First-principles data

LaIr2B2N [I4/mmm], Rh substituting for Ir, 1 in 10 | HSE06 hybrid DFT | density of states within about 0.4 eV of the Fermi level 0.113 states/eV per atom
tetragonal La3CoBi [I4/mcm], As substituting for Bi, 1 in 6 | r2SCAN meta-GGA | density of states within about 0.4 eV of the Fermi level 0.687 states/eV per atom
LuPt5P [P4/mmm] | MVS | density of states within about 0.4 eV of the Fermi level 0.220 states/eV per atom
ScRhCoSi2 [I-4m2], neutral Si-on-Co antisite, 25-atom cell | WC | density of states within about 0.4 eV of the Fermi level 0.513 states/eV per atom
triclinic Hf6Ir5Rh [P-1] | r2SCAN meta-GGA | density of states within about 0.4 eV of the Fermi level 0.441 states/eV per atom
Pd6AuAg [P4/mmm] | DFT (PBEsol) | density of states within about 0.4 eV of the Fermi level 1.180 states/eV per atom
orthorhombic ZrUS2Se2 [Pmn21] | mBEEF | density of states within about 0.4 eV of the Fermi level 0.628 states/eV per atom | spin polarisation near the Fermi level 96.97 % | largest spin moment on one atom 2.079 μB
Nb2AlSb3 [P-4m2], neutral He interstitial, 24-atom cell | DFT (PBEsol) | density of states within about 0.4 eV of the Fermi level 0.277 states/eV per atom
ScTaFe4 [F-43m], Zr substituting for Ta, 1 in 4 | HSE06 hybrid DFT | density of states within about 0.4 eV of the Fermi level 0.310 states/eV per atom | spin polarisation near the Fermi level 44.00 % | net spin moment of the cell 31.34 μB | largest spin moment on one atom 2.914 μB
hexagonal MnB2 [P6/mmm] | optB86b-vdW | density of states within about 0.4 eV of the Fermi level 0.281 states/eV per atom | largest spin moment on one atom 2.150 μB [measured: ordered moment = 2.6 μB (for Mn, 77 K)]
orthorhombic Ba2Mg4Sn3Ge [C222], Cd substituting for Mg (site 3 of 3), 1 in 12 | DFT (PBEsol) | density of states within about 0.4 eV of the Fermi level 0.281 states/eV per atom
A15 V3Pd [Pm-3n] | DFT (PBEsol) | density of states within about 0.4 eV of the Fermi level 1.331 states/eV per atom
tetragonal Ti3Al [I4/mmm], neutral interstitial B atom, 36-atom cell | OFR2 | density of states within about 0.4 eV of the Fermi level 1.023 states/eV per atom
tetragonal MnCo5Al4 [P4/mmm], neutral missing Al atom (site 2 of 2), 40-atom cell | DFT (PBEsol) | density of states within about 0.4 eV of the Fermi level 0.628 states/eV per atom | spin polarisation near the Fermi level 33.62 % | largest spin moment on one atom 2.614 μB
tetragonal SrAuF4 [I4/mcm] | HISS | density of states within about 0.4 eV of the Fermi level 0.443 states/eV per atom
hexagonal CaFe2Ni3 [P6/mmm], neutral missing Ni atom, 36-atom cell | r²SCAN+rVV10 | density of states within about 0.4 eV of the Fermi level 0.523 states/eV per atom | spin polarisation near the Fermi level -48.38 % | net spin moment of the cell 44.51 μB | largest spin moment on one atom 3.062 μB
trigonal Ti3AgS6 [P-31c], neutral Ti interstitial, 40-atom cell | optB88-vdW | density of states within about 0.4 eV of the Fermi level 0.601 states/eV per atom
TaPt2S3Se3 [P3m1], neutral S vacancy (site 2 of 3), 36-atom cell | DFT-LDA | density of states within about 0.4 eV of the Fermi level 0.352 states/eV per atom
monoclinic Pt2Cu [C2/m], Zn substituting for Cu (next to 2 Cu and 10 Pt), 8.33% Zn | r2SCAN meta-GGA | density of states within about 0.4 eV of the Fermi level 0.780 states/eV per atom
tetragonal Y4ZnSe3 [I4/mmm], S substituting for Se (site 1 of 2), 1 in 12 | HSE06 hybrid DFT | density of states within about 0.4 eV of the Fermi level 0.368 states/eV per atom
monoclinic TaZn2Al5 [C2/m] | r²SCAN+D3(BJ) | density of states within about 0.4 eV of the Fermi level 0.344 states/eV per atom
rhombohedral Ca3Ni8In [R3m] | HISS | density of states within about 0.4 eV of the Fermi level 0.425 states/eV per atom
tetragonal LaCoGa6 [P4/mmm], neutral missing Ga atom (next to 2 Co and 3 Ga), 32-atom cell | r2SCAN meta-GGA | density of states within about 0.4 eV of the Fermi level 0.450 states/eV per atom
HfRhSn [P-62c] | AM05 | density of states within about 0.4 eV of the Fermi level 0.376 states/eV per atom
tetragonal ScHf3Ir12 [P4/mmm] | DFT (PBEsol) | density of states within about 0.4 eV of the Fermi level 0.826 states/eV per atom
tetragonal MgLaRu2Ge2 [P4mm], neutral Ge-on-Mg antisite, 24-atom cell | MS1 | density of states within about 0.4 eV of the Fermi level 0.430 states/eV per atom
trigonal TaGe2 [P3212], Pb substituting for Ge, 1 in 18 | r2SCAN meta-GGA (remark: doubtful: the average over energy may be far from the value at the Fermi level itself, and can even change the other way) | density of states within about 0.4 eV of the Fermi level 0.304 states/eV per atom
HfGe2 [C2/c], As substituting for Ge (6-fold site), 1 in 20 | r2SCAN meta-GGA | density of states within about 0.4 eV of the Fermi level 0.311 states/eV per atom
SrScSb [I4/mmm], Zr substituting for Sc, 1 in 10 | r²SCAN+rVV10 | density of states within about 0.4 eV of the Fermi level 0.983 states/eV per atom
monoclinic Ba3Cu2Si4 [C2/m], neutral Si-on-Cu antisite, 27-atom cell | HSE06 hybrid DFT | density of states within about 0.4 eV of the Fermi level 0.351 states/eV per atom
MgRhPdGa [F-43m] | mBEEF | density of states within about 0.4 eV of the Fermi level 0.377 states/eV per atom
Mo2Si3C5 [Cm], neutral Si-on-Mo antisite, 30-atom cell | HSE06 hybrid DFT | density of states within about 0.4 eV of the Fermi level 0.121 states/eV per atom